DFT results

crystal; space group; system; theory; remark; result
trigonal BaMg2FeH8; P-3m1; (10-10) face, 11.7 Å thick; PBEsol; -; electron affinity 2.5 eV
rhombohedral FrRb2Au3Bi2; R-3m; P atom occupying a Bi lattice site (P_Bi), 1 of 8 replaced; r2SCAN; -; substitution energy -0.4 eV
CaWO4; C2/c; Nb substituting for W, 1 in 4; optPBE-vdW; -; substitution energy 0.7 eV
monoclinic V2Ti2O7; C2/m; (010) face, 4.3 Å thick; HSE06; -; magnetic moment 0.4 μB/atom
tetragonal SrMg2PtIn; I4mm; (100) face, 10.9 Å thick; PBEsol; -; work function 3.3 eV
tetragonal Sc5Ir4Ga; P4/mmm; -; r2SCAN; -; formation energy -1.0 eV/atom
trigonal MgRh3In2; P-3m1; Pb atom occupying an In lattice site (Pb_In), 1 of 12 replaced; BLYP; doubtful: it includes the strain energy of another functional's geometry; substitution energy 0.9 eV
rhombohedral SrAl2As2; R-3m; neutral Al self-interstitial (Al_i), 35-atom simulation cell; HSE06; -; "calculated widest gap near the Fermi level 0.521 eV; calculated gap between filled and empty levels 0.000 eV"